Simulation summary

formula & space group & method & real part of the dielectric function at 633 nm & ε2 at 633 nm \\
\hline
W₄MoCr₅ & P4/mmm & r²SCAN & 7.5 & 30 \\
YMnCoB2 & I-4m2 & r²SCAN & 1.6 & 17 \\